Computed values

Task: estimate the r²SCAN-L result for Pb₄CdSe₂Te₃ in R3m.
Answer: average volume per atom 31.4 Å³ per atom